Computed values

| formula | symmetry | system | functional | remark | result |
|---|---|---|---|---|---|
| Ir1 Si1 | Pnma, #62 | Ir-Si divacancy | r²SCAN | this method missed its lab check on diffusion in compounds; the perfect crystal would probably distort at 0 K; a lower path may exist; the crystal distorts easily, so it may depend on the cell; may not be converged with the cell's size | activation energy for diffusion along a (formation + migration), stoichiometric crystal at 300 °C 5.15 eV; activation energy for diffusion along b (formation + migration), stoichiometric crystal at 300 °C 4.71 eV; activation energy for diffusion along c (formation + migration), stoichiometric crystal at 300 °C 5.15 eV |
| Ni adatom on Ni/Si-terminated fluorite NiSi2(110) | - | ideal bulk-truncated surface | RPBE | the same calculation in r2SCAN missed its lab check on pure metals' adatoms; which defect holds an off-stoichiometry is unsure; a lower path may exist; this ideal face wouldn't be stable in equilibrium | diffusion activation energy normal to [$\bar{1}$10], including the defect formation energy, for the stoichiometric crystal at 300 °C 2.35 eV |
| Ru2 Si1 | Pnma, #62 | Si on Ru's site paired with one Ru vacancy | GGA-PBEsol | the same calculation in r2SCAN missed its lab check on diffusion in compounds; a lower path may exist | activation energy for diffusion along c (formation + migration), stoichiometric crystal at 300 °C 4.07 eV |
| vacant Ca site on the Ca/Si-terminated (001) facet of CaSi (structure type CrB) | - | ideal bulk-truncated surface | r²SCAN | this method missed its lab check on pure metals' adatoms; its lowest form is Si vacancy plus Si on Ca's site; a lower path may exist; may not be converged with the cell's size; this ideal face wouldn't be stable in equilibrium; uses lower magnetic states in which it wasn't relaxed | diffusion activation energy normal to [100], including the defect formation energy, for the stoichiometric crystal at 300 °C 3.62 eV |